SiSn [P63mc] (+2% biaxial strain in the (0001) plane) was studied in DFT-PBEsol, where its energy difference ΔE with respect to the unstrained lattice equals 8.794 meV/atom and its mean biaxial stress (tension positive) equals 2.630 GPa. Within PET-OMAD-S (machine-learned potential), Zr3Rh2Ga4 [P-6] (at 16 GPa) is found to have a volume of 15 Å³/atom. Within HSE12s, CrVCaB6 [Imm2, #44] ((001) biaxial strain, ε = -1.6%) is found to have a N(E) within ~0.2 eV of E_F of 0.295 states/eV per atom, an energy difference ΔE with respect to the unstrained lattice of 7.179 meV/atom and a mean biaxial stress (tension positive) of -8.050 GPa. ordered CuGa0.5Al0.5Se2 [Aem2, #39] was studied in PET-OMat-S (machine-learned potential), where its polycrystalline transverse sound velocity equals 2.272 km s⁻¹ and its Θ_D (elastic) equals 267.9 K. CaSr2NSb [Imma, #74] was studied in DFT-PBEsol, where its volume equals 26 Å³/atom. PrPd2In [Fm-3m] was studied in OFR2, where its volume equals 20 Å³/atom. RhRu5 [C2/m, #12] ((001) biaxial strain, ε = -2.4%) was studied in DFT-PBEsol, where its volume equals 13 Å³/atom. Within HISS, Hf2CuCeN4 [Cmcm, #63] is found to have a magnetic moment of 0.1 μB per atom.